First-principles data

Within PBEsol, rutile TiO2 ((001) film at 0% biaxial strain, space group I212121, the ideal rutile cell's axes a ≤ b) (remark: the same calculation in PBEsol on the r2SCAN+rVV10 structure missed its lab check; its symmetry isn't settled) is found to have a clamped-ion permittivity ε$_{∞}$,a of 7.29, an ion-clamped dielectric constant along b of 7.29 and an optical dielectric constant along the c axis of 8.80. a perovskite cell of 8 SrTiO$_{3}$ units with 1 of its titanium atoms replaced by cerium (stress-free, space group R3, pseudocubic axes a ≤ b ≤ c) was studied in PBEsol (remark: the same calculation in PBEsol on the r2SCAN+rVV10 structure missed its lab check), where its clamped-ion permittivity ε$_{∞}$,a equals 5.60, its ion-clamped dielectric constant along b equals 5.60 and its optical dielectric constant along the c axis equals 5.60. Within LDA, perovskite SrHfO3 ((110) film at -2% biaxial strain, space group Pnma, pseudocubic axes a ≤ b) (remark: the same calculation in PBEsol on the r2SCAN+rVV10 structure missed its lab check) is found to have a clamped-ion permittivity ε$_{∞}$,a of 4.49, an ion-clamped dielectric constant along b of 4.49 and an optical dielectric constant along the c axis of 4.44. Within LDA, rutile-type TiO$_{2}$ with 1 Si substituted for Ti per 8 formula units ((110)-oriented film under -2% epitaxial strain, C2/m symmetry, axes of the ideal rutile cell, a ≤ b) (remark: the same calculation in PBEsol on the r2SCAN+rVV10 structure missed its lab check; for one orientation of the dopants) is found to have a clamped-ion permittivity ε$_{∞}$,a of 6.48, an ion-clamped dielectric constant along b of 6.48 and an optical dielectric constant along the c axis of 7.76. layered perovskite Sr$_{4}$Ti$_{3}$O$_{10}$ (Ruddlesden-Popper) with 2 La in place of Sr and 2 Al in place of Ti for every 2 formula units (lowest arrangement found, stress-free, space group C2, the ideal Ruddlesden-Popper cell's axes a ≤ b) was studied in PBEsol on r²SCAN+rVV10 geometries (remark: this method missed its lab check), where its clamped-ion permittivity ε$_{∞}$,a equals 5.21, its ion-clamped dielectric constant along b equals 5.21 and its optical dielectric constant along the c axis equals 4.99. a TiO$_{2}$/ZrO$_{2}$ superlattice (rutile phase, (001) stacking) ((m, n) = (2, 2) cation layers, stress σ = 0, SG I$\bar{4}$, ideal rutile basis, a ≤ b) was studied in LDA (remark: the same calculation in PBEsol on the r2SCAN+rVV10 structure missed its lab check), where its clamped-ion permittivity ε$_{∞}$,a equals 6.05, its ion-clamped dielectric constant along b equals 6.05 and its optical dielectric constant along the c axis equals 6.81. Within PBEsol, the 4-formula-unit SrTiO$_{3}$ perovskite supercell with 1 Ga substituted for Ti and 1 F for O (lowest-energy ordering sampled, stress-free Pm structure, pseudocubic axes labeled so that a ≤ b ≤ c) (remark: the same calculation in PBEsol on the r2SCAN+rVV10 structure missed its lab check) is found to have a clamped-ion permittivity ε$_{∞}$,a of 5.45, an ion-clamped dielectric constant along b of 5.41 and an optical dielectric constant along the c axis of 5.02. a perovskite cell of 8 BaTiO$_{3}$ units with 7 of its titanium atoms replaced by hafnium (single SQS cell, stress σ = 0, SG P4/m, pseudocubic setting with a ≤ b ≤ c) was studied in LDA (remark: the same calculation in PBEsol on the r2SCAN+rVV10 structure missed its lab check; its symmetry isn't settled), where its clamped-ion permittivity ε$_{∞}$,a equals 4.93, its ion-clamped dielectric constant along b equals 4.93 and its optical dielectric constant along the c axis equals 4.95. Within LDA, a superlattice of alternating (111) layers of perovskite SrTiO$_{3}$ and SrHfO$_{3}$ (layers 1 and 3 cation planes thick, unstressed P21/c cell, pseudo-cubic axes ordered a ≤ b ≤ c) (remark: the same calculation in PBEsol on the r2SCAN+rVV10 structure missed its lab check) is found to have a clamped-ion permittivity ε$_{∞}$,a of 4.84, an ion-clamped dielectric constant along b of 4.85 and an optical dielectric constant along the c axis of 4.85. Within LDA, Ca$_{2}$SnO$_{4}$ in the Ruddlesden-Popper structure (stress-free, space group Pbca, the ideal Ruddlesden-Popper cell's axes a ≤ b) (remark: the same calculation in PBEsol on the r2SCAN+rVV10 structure missed its lab check) is found to have a clamped-ion permittivity ε$_{∞}$,a of 3.96, an ion-clamped dielectric constant along b of 3.96 and an optical dielectric constant along the c axis of 3.86. anatase-type TiO$_{2}$ containing 1 interstitial H and 1 Ti-site Dy for every 8 formula units (minimum-energy configuration among those examined, symmetry P1, at zero applied stress, ideal anatase axes ordered a ≤ b) was studied in PBEsol (remark: the same calculation in PBEsol on the r2SCAN+rVV10 structure missed its lab check), where its clamped-ion permittivity ε$_{∞}$,a equals 5.92, its ion-clamped dielectric constant along b equals 6.23 and its optical dielectric constant along the c axis equals 5.64. a perovskite cell of 8 SrTiO$_{3}$ units with 4 of its titanium atoms replaced by zirconium (unstressed Cc phase, one quasi-random configuration, a ≤ b ≤ c in the pseudocubic frame) was studied in PBEsol (remark: the same calculation in PBEsol on the r2SCAN+rVV10 structure missed its lab check), where its clamped-ion permittivity ε$_{∞}$,a equals 5.21, its ion-clamped dielectric constant along b equals 5.16 and its optical dielectric constant along the c axis equals 5.16. the rutile polymorph of TiO$_{2}$ ((001) epilayer, strain = 25% of the pseudomorphic value on RuO$_{2}$, SG P42/mnm, ideal rutile axes a ≤ b) was studied in PBEsol (remark: the same calculation in PBEsol on the r2SCAN+rVV10 structure missed its lab check), where its clamped-ion permittivity ε$_{∞}$,a equals 7.43, its ion-clamped dielectric constant along b equals 7.43 and its optical dielectric constant along the c axis equals 8.81. perovskite BaTiO3 with 3 Sn for Ti in 8 formula units (one quasi-random cell, stress-free, space group Cm, pseudocubic axes a ≤ b ≤ c) was studied in LDA (remark: the same calculation in PBEsol on the r2SCAN+rVV10 structure missed its lab check), where its clamped-ion permittivity ε$_{∞}$,a equals 5.38, its ion-clamped dielectric constant along b equals 5.37 and its optical dielectric constant along the c axis equals 5.37. the rutile polymorph of TiO$_{2}$ ((101) film strained 50% of the way to the lattice of MoO2, space group P1, the ideal rutile cell's axes) was studied in PBEsol on r²SCAN+rVV10 geometries (remark: this method missed its lab check; its symmetry isn't settled), where its clamped-ion permittivity ε$_{∞}$,a equals 6.88, its ion-clamped dielectric constant along b equals 7.05 and its optical dielectric constant along the c axis equals 8.71. perovskite BaTiO3 with 2 Ga for Ti and 1 O vacancy in 8 formula units (lowest arrangement found, stress-free, space group P4mm, pseudocubic axes a ≤ b ≤ c) was studied in LDA (remark: the same calculation in PBEsol on the r2SCAN+rVV10 structure missed its lab check), where its clamped-ion permittivity ε$_{∞}$,a equals 5.95, its ion-clamped dielectric constant along b equals 5.95 and its optical dielectric constant along the c axis equals 5.49. Within PBEsol on r²SCAN+rVV10 geometries, rutile-type TiO$_{2}$ with 1 Hf substituted for Ti per 8 formula units ((110)-oriented film under +2% epitaxial strain, C2/m symmetry, axes of the ideal rutile cell, a ≤ b) (remark: this method missed its lab check; for one orientation of the dopants; its symmetry isn't settled) is found to have a clamped-ion permittivity ε$_{∞}$,a of 6.49, an ion-clamped dielectric constant along b of 6.49 and an optical dielectric constant along the c axis of 7.82. Within LDA, anatase TiO$_{2}$:P,N (2 P replacing Ti, 2 N replacing O, 8-formula-unit cell) (minimum-energy configuration among those examined, symmetry P21, at zero applied stress, ideal anatase axes ordered a ≤ b) (remark: the same calculation in PBEsol on the r2SCAN+rVV10 structure missed its lab check) is found to have a clamped-ion permittivity ε$_{∞}$,a of 6.00, an ion-clamped dielectric constant along b of 6.00 and an optical dielectric constant along the c axis of 5.30. a perovskite cell of 4 SrTiO$_{3}$ units with 1 of its titanium atoms replaced by zirconium (biaxially strained (001) film, ε = 0%, space group P1, pseudo-cubic frame with a ≤ b) was studied in PBEsol on r²SCAN+rVV10 geometries (remark: this method missed its lab check; for one orientation of the dopants), where its clamped-ion permittivity ε$_{∞}$,a equals 5.58, its ion-clamped dielectric constant along b equals 5.59 and its optical dielectric constant along the c axis equals 5.50. TiO$_{2}$:Y,W (rutile, 2 Y_Ti + 1 W_Ti in 8 f.u.) (minimum-energy arrangement among those tried, cell and ions relaxed to zero stress, Imm2, a ≤ b along the undistorted rutile axes) was studied in PBEsol on r²SCAN+rVV10 geometries (remark: this method missed its lab check), where its clamped-ion permittivity ε$_{∞}$,a equals 5.37, its ion-clamped dielectric constant along b equals 5.37 and its optical dielectric constant along the c axis equals 5.96. a perovskite cell of 8 BaTiO$_{3}$ units with 2 of its titanium atoms replaced by zirconium (single SQS, zero stress, space group Cm, pseudocubic a ≤ b ≤ c) was studied in LDA (remark: the same calculation in PBEsol on the r2SCAN+rVV10 structure missed its lab check), where its clamped-ion permittivity ε$_{∞}$,a equals 5.74, its ion-clamped dielectric constant along b equals 5.74 and its optical dielectric constant along the c axis equals 5.43. Sr$_{5}$Ti$_{4}$O$_{13}$ in the Ruddlesden-Popper structure ((001) film at 0% biaxial strain, space group Ccc2, the ideal Ruddlesden-Popper cell's axes a ≤ b) was studied in PBEsol (remark: the same calculation in PBEsol on the r2SCAN+rVV10 structure missed its lab check), where its clamped-ion permittivity ε$_{∞}$,a equals 5.86, its ion-clamped dielectric constant along b equals 5.86 and its optical dielectric constant along the c axis equals 5.67. a (111) superlattice of perovskite SrTiO3 and SrHfO3 (2 and 2 cation planes in turn, stress-free, space group Pc, pseudocubic axes a ≤ b ≤ c) was studied in PBEsol (remark: the same calculation in PBEsol on the r2SCAN+rVV10 structure missed its lab check), where its clamped-ion permittivity ε$_{∞}$,a equals 5.25, its ion-clamped dielectric constant along b equals 5.27 and its optical dielectric constant along the c axis equals 5.27. Within LDA, a TiO$_{2}$/GeO$_{2}$ superlattice (rutile phase, (100) stacking) (P2/m phase, 7/1 stacking of cation planes, no applied stress, in the undistorted rutile frame) (remark: the same calculation in PBEsol on the r2SCAN+rVV10 structure missed its lab check) is found to have a clamped-ion permittivity ε$_{∞}$,a of 6.85, an ion-clamped dielectric constant along b of 6.92 and an optical dielectric constant along the c axis of 8.35. anatase TiO$_{2}$ with 1 Ti replaced by C in a supercell of 8 formula units (stress-free, space group P1, the ideal anatase cell's axes a ≤ b) was studied in PBEsol (remark: the same calculation in PBEsol on the r2SCAN+rVV10 structure missed its lab check), where its clamped-ion permittivity ε$_{∞}$,a equals 6.10, its ion-clamped dielectric constant along b equals 5.51 and its optical dielectric constant along the c axis equals 5.48. Within PBEsol on r²SCAN+rVV10 geometries, TiO$_{2}$ in the rutile structure with Al on 2 of the Ti sites and 1 O site left vacant in 16 formula units (lowest arrangement found, (100) film at 0% biaxial strain, space group Fmm2, the ideal rutile cell's axes) (remark: this method missed its lab check; functionals give different space groups) is found to have a clamped-ion permittivity ε$_{∞}$,a of 6.22, an ion-clamped dielectric constant along b of 6.22 and an optical dielectric constant along the c axis of 7.68. anatase TiO$_{2}$ with 1 Ti replaced by Sn in a supercell of 8 formula units ((101) film at +2% biaxial strain, space group Cm, the ideal anatase cell's axes) was studied in PBEsol (remark: the same calculation in PBEsol on the r2SCAN+rVV10 structure missed its lab check), where its clamped-ion permittivity ε$_{∞}$,a equals 6.53, its ion-clamped dielectric constant along b equals 6.23 and its optical dielectric constant along the c axis equals 5.96. Within PBEsol, the perovskite polymorph of SrSnO$_{3}$ (biaxially strained (001) film, ε = +3%, Pnma structure, pseudocubic axes a$_{pc}$ ≤ b$_{pc}$) (remark: the same calculation in PBEsol on the r2SCAN+rVV10 structure missed its lab check) is found to have a clamped-ion permittivity ε$_{∞}$,a of 4.73, an ion-clamped dielectric constant along b of 4.73 and an optical dielectric constant along the c axis of 4.61. Within LDA, the perovskite polymorph of CaHfO$_{3}$ ((001) epitaxial film at a biaxial misfit strain of -2%, P21/m phase, pseudocubic axes chosen so that a ≤ b) (remark: the same calculation in PBEsol on the r2SCAN+rVV10 structure missed its lab check) is found to have a clamped-ion permittivity ε$_{∞}$,a of 4.51, an ion-clamped dielectric constant along b of 4.41 and an optical dielectric constant along the c axis of 4.54. Within PBEsol, the rutile polymorph of TiO$_{2}$ ((001) epilayer, strain = 25% of the pseudomorphic value on WO$_{2}$, SG I$\bar{4}$, ideal rutile axes a ≤ b) (remark: the same calculation in PBEsol on the r2SCAN+rVV10 structure missed its lab check) is found to have a clamped-ion permittivity ε$_{∞}$,a of 6.84, an ion-clamped dielectric constant along b of 6.84 and an optical dielectric constant along the c axis of 8.61. Within PBEsol, a perovskite cell of 4 SrTiO$_{3}$ units with 1 of its titanium atoms replaced by hafnium (pseudomorphic (001) film on SrMoO$_{3}$, P1 phase, pseudocubic frame with a ≤ b) (remark: the same calculation in PBEsol on the r2SCAN+rVV10 structure missed its lab check; for one orientation of the dopants) is found to have a clamped-ion permittivity ε$_{∞}$,a of 5.48, an ion-clamped dielectric constant along b of 5.49 and an optical dielectric constant along the c axis of 5.43. Ruddlesden-Popper Sr$_{4}$Ti$_{3}$O$_{10}$ with Ti-site Zr substitution (x = 1/2 per formula unit) (C2/m, zero stress, ideal RP cell axes, a ≤ b) was studied in PBEsol on r²SCAN+rVV10 geometries (remark: this method missed its lab check), where its clamped-ion permittivity ε$_{∞}$,a equals 5.49, its ion-clamped dielectric constant along b equals 5.49 and its optical dielectric constant along the c axis equals 5.31.